gaseous MoCl(CO)⁺, cation of: carbonylchloromolybdenum
functional: ωB97M-V//ωB97X-D3(BJ)
lowest-energy spin multiplicity: 5

gaseous Ni(NH2), name: amidonickel
functional: ωB97M-V//ωB97X-D3(BJ)
lowest-energy spin multiplicity: 2

gaseous MnCp2⁺, cation of: bis(cyclopentadienyl)manganese
functional: ωB97M-V//ωB97X-D3(BJ)
lowest-energy spin multiplicity: 3

gaseous V(NEtMe)4⁻, anion of: tetrakis(ethylmethylamido)vanadium
functional: ωB97M-V//ωB97X-D3(BJ)
lowest-energy spin multiplicity: 3

gaseous MnCp(CO)2(N2)
functional: ωB97M-V//PBE0-D3(BJ)
spin multiplicity 2S+1 of the electronic ground state: 1

gaseous SiF2(SH)⁺, cation of: difluoro(sulfanyl)silicon
functional: ωB97M-V//ωB97X-D3(BJ)
lowest-energy spin multiplicity: 1

gaseous TaBr, name: tantalum monobromide
functional: ωB97M-V//ωB97X-D3(BJ)
remark: a ground state's spin is unsure
lowest-energy spin multiplicity: 3

gaseous Ti(NH2)(NMe2)2⁻, anion of: amidobis(dimethylamido)titanium
functional: ωB97M-V//ωB97X-D3(BJ)
remark: a ground state's spin is unsure; the ion is at best metastable
lowest-energy spin multiplicity: 3

gaseous CoF, name: cobalt monofluoride
functional: ωB97M-V//ωB97X-D3(BJ)
remark: a ground state's spin is unsure; spin-contaminated
lowest-energy spin multiplicity: 3

gaseous Ru(CO)4(py), py: pyridine
functional: ωB97M-V//PBE0-D3(BJ)
spin multiplicity 2S+1 of the electronic ground state: 1

gaseous Rh(acac)(cod)⁺, cation of: (acetylacetonato)(1,5-cyclooctadiene)rhodium
functional: ωB97M-V//ωB97X-D3(BJ)
lowest-energy spin multiplicity: 2

gaseous CoCp(C4H6), C4H6: butadiene
functional: ωB97M-V//PBE0-D3(BJ)
spin multiplicity 2S+1 of the electronic ground state: 1